Computed values

Q: What does r2SCAN meta-GGA give for RbSc₅Te₄Se₄ (space group Cm) (+3.6% (001) biaxial strain)?
A: The longest distance from Rb to its first shell of neighbours is 4.587 Å and the strain normal to the (001) plane is -2.528 %.

Q: What does HSE06 hybrid DFT give for RbScGaF₇ (space group Amm2) ([001] axis strained uniaxially by -2.4%)?
A: The longest distance from Rb to its first shell of neighbours is 3.175 Å and the mean transverse strain is 0.532 %.

Task: estimate the HSE06 hybrid DFT result for Cs₂KRbMg₂Cd₂Sb₄ (space group Fmm2) ([100] axis strained uniaxially by -1.2%).
Answer: longest distance from Rb to its first shell of neighbours 4.380 Å and mean transverse strain 0.318 %

Task: estimate the HSE06 hybrid DFT result for RbLi₂BrCl₂ (space group Immm) ([010] axis strained uniaxially by -0.8%).
Answer: longest distance from Rb to its first shell of neighbours 3.493 Å